Calculated properties

With r²SCAN+rVV10 shifted to the HSE06 gap, we obtain for Ca4As3 (space group Pbam) a refractive index along the a axis at 589 nm of 3.36, a refractive index nb at 589 nm of 3.46 and an index of refraction along c at a wavelength of 589 nm of 3.47. Calculations on Sc2VO4(AsO4) (space group I-4m2) with r²SCAN shifted to the HSE06 gap yield a real part of the refractive index at 589 nm with the electric field perpendicular to c of 2.01 and an index of refraction along c at a wavelength of 589 nm of 2.18. Calculations on AgSbS2 (space group P2/c) with r²SCAN shifted to the HSE06 gap yield a refractive index nb at 589 nm of 3.58, a refractive index n at 8° from [100] (λ = 589 nm) of 3.62 and a refractive index at 589 nm for light polarized nearly perpendicular to the ab plane of 4.65. With r²SCAN+rVV10 shifted to the HSE06 gap, we obtain for C16H13NO4S (space group P-1) a n (λ = 589 nm, E at 47° to b) of 1.70, a refractive index n at 17° from [100] (λ = 589 nm) of 1.86 and a 589 nm refractive index for polarization 31° off the c-axis of 2.17. With r²SCAN+rVV10 shifted to the HSE06 gap, we obtain for Ga2ZrI6 (space group R-3) a real part of the refractive index at 589 nm with the electric field perpendicular to c of 3.39 and an index of refraction along c at a wavelength of 589 nm of 2.60. Calculations on LiBi(CO3)2 (space group R-3) with r²SCAN shifted to the HSE06 gap yield a real part of the refractive index at 589 nm with the electric field perpendicular to c of 2.04 and an index of refraction along c at a wavelength of 589 nm of 1.78. Calculations on AgBS2O8 (space group P4/ncc) with r²SCAN shifted to the HSE06 gap yield a real part of the refractive index at 589 nm with the electric field perpendicular to c of 1.68 and an index of refraction along c at a wavelength of 589 nm of 1.66. With r²SCAN+rVV10 shifted to the HSE06 gap, we obtain for PdIBr4 (space group P-1) a refractive index n at 33° from [100] (λ = 589 nm) of 3.20, a 589 nm refractive index for polarization 17° off the c-axis of 3.67 and a n (λ = 589 nm, E at 40° to b) of 4.33. Calculations on Sc2S3 (scandium(III) sulfide) (space group R-3m) with r²SCAN+rVV10 shifted to the HSE06 gap yield a real part of the refractive index at 589 nm with the electric field perpendicular to c of 2.79 and an index of refraction along c at a wavelength of 589 nm of 2.52. With r²SCAN shifted to the HSE06 gap, we obtain for MgSn2F6 (space group P21/c) a refractive index nb at 589 nm of 1.61, a 589 nm refractive index for polarization 13° off the c-axis of 1.63 and a refractive index n at 47° from [100] (λ = 589 nm) of 1.63. Calculations on HfSnO4 (space group Cmmm) with r²SCAN shifted to the HSE06 gap yield a refractive index along the a axis at 589 nm of 1.96, a refractive index nb at 589 nm of 1.97 and an index of refraction along c at a wavelength of 589 nm of 2.07. Calculations on Cs3PaTe4 (space group Cmmm) with r²SCAN+rVV10 shifted to the HSE06 gap yield a refractive index along the a axis at 589 nm of 2.59, a refractive index nb at 589 nm of 2.98 and an index of refraction along c at a wavelength of 589 nm of 2.69. With r²SCAN shifted to the HSE06 gap, we obtain for SrCu(HF2)F4 (space group P-1) a refractive index n at 48° from [100] (λ = 589 nm) of 1.41, a 589 nm refractive index for polarization 21° off the c-axis of 1.67 and a n (λ = 589 nm, E at 25° to b) of 1.69. Calculations on Na2SbAsTe4 (space group P2/m) with r²SCAN+rVV10 shifted to the HSE06 gap yield an index of refraction along c at a wavelength of 589 nm of 4.57, a RI (589 nm, ⊥ bc plane) of 5.41 and a refractive index nb at 589 nm of 5.98. Calculations on AgAlSnTe4 (space group I-4) with r²SCAN+rVV10 shifted to the HSE06 gap yield a real part of the refractive index at 589 nm with the electric field perpendicular to c of 4.11 and an index of refraction along c at a wavelength of 589 nm of 4.07. Calculations on KAl(CO3)2 (space group R-3) with r²SCAN shifted to the HSE06 gap yield a real part of the refractive index at 589 nm with the electric field perpendicular to c of 1.65 and an index of refraction along c at a wavelength of 589 nm of 1.48. Calculations on C14H8CuF4O5 (space group P-1) with r²SCAN+rVV10 shifted to the HSE06 gap yield a refractive index n at 54° from [100] (λ = 589 nm) of 1.55, a refractive index n at 39° from [100] (λ = 589 nm) of 1.75 and a n (λ = 589 nm, E at 40° to b) of 1.79. Calculations on beta-titanium tribromide with r²SCAN+U+rVV10 shifted to the HSE06 gap yield a real part of the refractive index at 589 nm with the electric field perpendicular to c of 2.12 and an index of refraction along c at a wavelength of 589 nm of 2.33. With r²SCAN+rVV10 shifted to the HSE06 gap, we obtain for C26H24CuF2N4O8 (space group P-1) a refractive index n at 11° from [100] (λ = 589 nm) of 1.50, a 589 nm refractive index for polarization 51° off the c-axis of 1.80 and a 589 nm refractive index for polarization 43° off the c-axis of 1.83. Calculations on Nb4Co5Bi5 (space group I-4) with r²SCAN shifted to the HSE06 gap yield a real part of the refractive index at 589 nm with the electric field perpendicular to c of 6.49 and an index of refraction along c at a wavelength of 589 nm of 6.64. With r²SCAN+rVV10 shifted to the HSE06 gap, we obtain for Rb2NbBr4Cl2 (space group I4/mmm) a real part of the refractive index at 589 nm with the electric field perpendicular to c of 1.98 and an index of refraction along c at a wavelength of 589 nm of 1.99. With r²SCAN shifted to the HSE06 gap, we obtain for La3AlVS7 (space group P63) a real part of the refractive index at 589 nm with the electric field perpendicular to c of 2.57 and an index of refraction along c at a wavelength of 589 nm of 2.60. With r²SCAN shifted to the HSE06 gap, we obtain for Ba2Cu(AsO4)2 (space group P-1) a 589 nm refractive index for polarization 45° off the c-axis of 1.72, a refractive index n at 21° from [100] (λ = 589 nm) of 1.79 and a n (λ = 589 nm, E at 31° to b) of 1.80. With r²SCAN+rVV10 shifted to the HSE06 gap, we obtain for ordered Na0.5Li0.5BNH5 (space group P-1) a 589 nm refractive index for polarization 31° off the c-axis of 1.57, a n (λ = 589 nm, E at 52° to b) of 1.58 and a refractive index n at 38° from [100] (λ = 589 nm) of 1.59. With r²SCAN+rVV10 shifted to the HSE06 gap, we obtain for NH4Y(C2O4)(SO4)·H2O (space group P2_1/c) a refractive index along the a axis at 589 nm of 1.65, a refractive index nb at 589 nm of 1.66 and a refractive index at 589 nm normal to the ab plane of 1.68. With r²SCAN shifted to the HSE06 gap, we obtain for La2OS2 (space group Pnma) a refractive index along the a axis at 589 nm of 2.37, a refractive index nb at 589 nm of 2.48 and an index of refraction along c at a wavelength of 589 nm of 2.49. With r²SCAN shifted to the HSE06 gap, we obtain for Ca2MgWO6 (calcium magnesium tungstate) (space group C2/m) a refractive index nb at 589 nm of 2.09, an index of refraction along c at a wavelength of 589 nm of 2.10 and a RI (589 nm, ⊥ bc plane) of 2.11. Calculations on LiEuF4 (space group I4_1/a) with r²SCAN shifted to the HSE06 gap yield a real part of the refractive index at 589 nm with the electric field perpendicular to c of 1.47 and an index of refraction along c at a wavelength of 589 nm of 1.49. With r²SCAN shifted to the HSE06 gap, we obtain for Cs3PdH5 (space group P4/mbm) a real part of the refractive index at 589 nm with the electric field perpendicular to c of 1.87 and an index of refraction along c at a wavelength of 589 nm of 1.89. Calculations on DyTa7O19 (space group P-6c2) with r²SCAN shifted to the HSE06 gap yield a real part of the refractive index at 589 nm with the electric field perpendicular to c of 2.18 and an index of refraction along c at a wavelength of 589 nm of 2.25. Calculations on Sr4SbPO (space group I4mm) with r²SCAN+rVV10 shifted to the HSE06 gap yield a real part of the refractive index at 589 nm with the electric field perpendicular to c of 3.06 and an index of refraction along c at a wavelength of 589 nm of 2.90. With r²SCAN+U shifted to the HSE06 gap, we obtain for NiVO3 (space group P-1) a 589 nm refractive index for polarization 50° off the c-axis of 2.37, a n (λ = 589 nm, E at 18° to b) of 2.39 and a refractive index n at 25° from [100] (λ = 589 nm) of 2.63.